Crystal & Space group & Case & Theory & Remark & Result \\
\hline
VMo4 & R-3m & (0001) surface, 8.9 Å film & r2SCAN & - & DOS within ~0.2 eV of E_F 0.909 states/eV per atom \\
Ir5Ti(100) & #65 & 7.6 Å thick film & r2SCAN & - & DOS within ~0.2 eV of E_F 1.089 states/eV per atom \\
Pd3RhAs8(0001) & #148 & 10.4 Å thick film & LDA & doubtful: the cells may differ in a second way, such as a distortion that only some of them made, so their differences needn't come from the stated change & DOS within ~0.2 eV of E_F 0.478 states/eV per atom \\
TiPdNiAu & I-4m2 & (100) surface, 7.7 Å film & MS-B86bl & - & DOS within ~0.2 eV of E_F 0.886 states/eV per atom \\
Au2CoLa5(010) & #55 & 12.4 Å thick film & HSE06 & - & DOS within ~0.2 eV of E_F 0.731 states/eV per atom \\
Al3Fe2Mn(101) & #123 & 5.4 Å thick film & N12 & - & DOS within ~0.2 eV of E_F 1.000 states/eV per atom; spin polarization around the Fermi energy -39.24 %; largest local magnetic moment (spin contribution) 2.379 μB \\
Mo5Ta4Ti(101) & #123 & 9.4 Å thick film & r2SCAN & doubtful & DOS within ~0.2 eV of E_F 0.855 states/eV per atom \\
Ag3Mg & - & slab model of the (0001) surface, film thickness ~7 Å & PBEsol & - & DOS within ~0.2 eV of E_F 0.388 states/eV per atom \\
Pt4Ca3Si2 & #12 & - & PBEsol & - & DOS within ~0.2 eV of E_F 0.509 states/eV per atom; Hill shear modulus 30.92 GPa; isotropic Young's modulus in the Voigt–Reuss–Hill (VRH) scheme 83.98 GPa; VRH Poisson's ratio 0.358; aggregate compressional wave velocity V_P 3.924 km/s; v_t (polycrystal) 1.845 km/s \\
MgHfZrPd & P4mm & (110) surface, 6.9 Å film & HSE06 & - & DOS within ~0.2 eV of E_F 0.666 states/eV per atom \\
CoFe2Mn & - & slab model of the (11-20) surface, around 7 angstroms thick, outermost manganese swapped out for rhenium & PBEsol & doubtful & DOS within ~0.2 eV of E_F 1.264 states/eV per atom; spin polarization around the Fermi energy -2.34 %; largest local magnetic moment (spin contribution) 2.508 μB \\
V2Se & #129 & 2D sheet, 3-layer slab & LDA & - & DOS within ~0.2 eV of E_F 0.829 states/eV per atom \\
AgCoY2(110) & #123 & 9.5 Å thick film & PBEsol & doubtful & DOS within ~0.2 eV of E_F 0.714 states/eV per atom \\
MoNb2Te6 & #12 & 2D sheet, 2-layer slab & LDA & - & DOS within ~0.2 eV of E_F 0.384 states/eV per atom \\
Sn2GaSb & #122 & - & HSEsol & - & DOS within ~0.2 eV of E_F 0.008 states/eV per atom \\
Zn2Rh5Ti(100) & #139 & 3.9 Å thick film & HSE12 & - & DOS within ~0.2 eV of E_F 0.445 states/eV per atom \\